DFT results

antifluorite dimagnesium germanide (Fm-3m, cubic), sulfur at the germanium position, 1 in 16 by hybrid DFT (HSE06) → calculated largest eigenvalue gap in the neighborhood of the Fermi level 0.244 eV; vs measured: undoped Mg2Ge (Fm-3m): band gap 0.57 eV (0 K, indirect)
Fe4S2TeSe (P4mm, tetragonal) by r2SCAN+D3(BJ) → cell parameter a 3.639 Å, c-axis length 5.394 Å, mass density 5.744 g/cm³, mean distance to the closest neighbouring atom 2.192 Å, average bond length from Se to its 4 closest atoms 2.287 Å, average bond length from Te to its 4 closest atoms 2.459 Å
barium strontium oxide BaSrO2 (P-6m2, hexagonal), (11-20) face, 9.1 Å film by DFT (r2SCAN) → calculated energy band gap 1.3 eV
TaW4Mo (P-3m1) by MS0 → mean density of states in a window of roughly ±0.2 eV centred on E_F 0.367 states/eV per atom
ZrSn2S2Se4, sheet by DFT-PBEsol (remark: doubtful) → ionization energy 5.9 eV
BaWN3 (C2/m), (010) surface, 7.7 Å film by vdW-DF-cx → calculated E_g (direct) 1.054 eV
Pb4Sn3S7 (R3m) by PET-OMat-S (machine-learned potential) → E_form -0.5 eV per atom
intermetallic BaIrPdIn2 (P4/nmm, tetragonal), (100) face, 9.3 Å film by HSEsol+SOC (remark: doubtful: it includes the strain energy of another functional's geometry) → surface energy σ 0.9 J/m²